Within DFT-LDA, a vanadium dopant on a Hf site in BaHfS3 (space group Cmmm) (1 of 6 replaced) is found to have a net spin moment of the cell of 1 μB and a largest spin moment on one atom of 1.047 μB.
Within DFT (r2SCAN), a Nb dopant on a Sb site (NbSb) in CuSbS (space group Pnma) (1 of 8 replaced) is found to have a net spin moment of the cell of 1.974 μB and a largest spin moment on one atom of 1.140 μB.
Within rVV10, a P dopant on a Se site (PSe) (site 4 of 4) in Ga3Se2S (space group P3m1) (1 of 12 replaced) (remark: doubtful) is found to have a net spin moment of the cell of 0.250 μB and a largest spin moment on one atom of 0.061 μB.
Within DFT (r2SCAN), a Te dopant on a Br site (TeBr) (site 4 of 5) in Y6NiBr10 (space group P-1) (1 of 20 replaced) is found to have a net spin moment of the cell of 1 μB and a largest spin moment on one atom of 0.103 μB.
A Fe dopant on a Bi site (FeBi) (3-fold site) in laitakarite (Bi4Se3) (25% Fe-doped) was studied in rVV10 (remark: doubtful: the moment doesn't fit the electron count, so bands are partly filled on this k-mesh), where its net spin moment of the cell equals 2.25 μB and its largest spin moment on one atom equals 2.478 μB.
Within BEEF-vdW, a Mn dopant on an In site (MnIn) in ZB InAs (6.25% Mn-doped) (remark: doubtful: the moment doesn't fit the electron count, so bands are partly filled on this k-mesh) is found to have a net spin moment of the cell of 3.754 μB and a largest spin moment on one atom of 3.851 μB.
Within DFT (PBEsol), a neutral In vacancy (VIn) (site 1 of 4) in a sheet of In2GaTeSe2 (36 atoms per supercell) is found to have a net spin moment of the cell of 1 μB and a largest spin moment on one atom of 0.140 μB.
Within AM05, a Sr dopant on a K site (SrK) (next to 3 Bi and 6 K) in RbK2Bi (space group P-6m2) (1 of 12 replaced) (remark: doubtful) is found to have a net spin moment of the cell of 0.000 μB and a largest spin moment on one atom of 0.000 μB.
Within WC, a Bi dopant on a Sn site (BiSn) in SnWO5 (space group C2) (1 of 4 replaced) (remark: doubtful) is found to have a net spin moment of the cell of 0.256 μB and a largest spin moment on one atom of 0.065 μB.
Within vdW-DF, a Si dopant on a W site (SiW) in wolframite-type MgWO4 (space group P2/c) (1 of 4 replaced) is found to have a net spin moment of the cell of 2 μB and a largest spin moment on one atom of 0.615 μB.
Within hybrid DFT (HSE06), a Zn dopant on a Cu site (ZnCu) in spinel GeCu2O4 (1 of 8 replaced) (remark: not the ground state; doubtful: two programs disagree under PBEsol) is found to have a net spin moment of the cell of 7 μB.
A neutral Mn antisite on the Sb site (MnSb) (4-fold site) in YbMnSb2 (space group P4/nmm) (32 atoms per supercell) was studied in HISS, where its net spin moment of the cell equals 4 μB and its largest spin moment on one atom equals 4.199 μB.
Within DFT (PBEsol), a neutral Al antisite on the Sb site (AlSb) (site 1 of 2) in ordered AlP0.5Sb0.5 (space group R3m) (72 atoms per supercell) (remark: doubtful) is found to have a net spin moment of the cell of 0.500 μB and a largest spin moment on one atom of 0.066 μB.
A Sn dopant on a Cu site (SnCu) in CuO2F2 (space group C2/m) (25% Sn-doped) was studied in r2SCAN+D3(BJ) (remark: doubtful), where its net spin moment of the cell equals 9 μB.
A Hf dopant on a U site (HfU) (site 1 of 3) in U3O8 (space group Cmcm) (1 of 12 replaced) was studied in DFT (r2SCAN), where its net spin moment of the cell equals 6 μB and its largest spin moment on one atom equals 0.887 μB.
Within BEEF-vdW, La substituting for Ba in Ba3Cr2S6 (space group R-3c) (1 in 12) (remark: not the ground state) is found to have a net spin moment of the cell of 25 μB and a largest spin moment on one atom of 3.594 μB.
Within DFT-LDA, C substituting for O in α-cristobalite SiO2 (space group P41212) (12.5% C) is found to have a net spin moment of the cell of 2 μB and a largest spin moment on one atom of 1.669 μB.
Within mBEEF, an Ag dopant on a Mg site (AgMg) in Mg6SnO8 (space group Fm-3m) (1 of 24 replaced) is found to have a net spin moment of the cell of 1 μB and a largest spin moment on one atom of 0.481 μB.
Within DFT (r2SCAN), Nb substituting for Sc in wolframite-type ScTaO4 (space group P2/c) (1 in 4) is found to have a net spin moment of the cell of 2 μB and a largest spin moment on one atom of 1.039 μB.
Within DFT (r2SCAN), a Bi dopant on a Se site (BiSe) (site 2 of 3) in Rb2Sb2SSe3 (space group P1) (1 of 12 replaced) is found to have a net spin moment of the cell of 1 μB and a largest spin moment on one atom of 0.352 μB.
Within DFT-LDA, a Ba dopant on a Lu site (BaLu) in scheelite LuPO4 (1 of 4 replaced) is found to have a net spin moment of the cell of 1 μB and a largest spin moment on one atom of 0.228 μB.
Within HISS, a neutral La vacancy (VLa) in KLaFe2O6 (space group P4/mmm) (40 atoms per supercell) (remark: doubtful) is found to have a net spin moment of the cell of 29 μB.
Within DFT (PBEsol), Hf substituting for Y in YVO4 (space group Cmcm) (1 in 6) (remark: doubtful: the moment doesn't fit the electron count, so bands are partly filled on this k-mesh) is found to have a net spin moment of the cell of 0.771 μB and a largest spin moment on one atom of 0.138 μB.
Within hybrid DFT (HSE06), a neutral Al antisite on the Sb site (AlSb) (site 7 of 7) in Ga7AlAsSb7 (space group R3m) (48 atoms per supercell) (remark: doubtful) is found to have a net spin moment of the cell of 0.500 μB and a largest spin moment on one atom of 0.040 μB.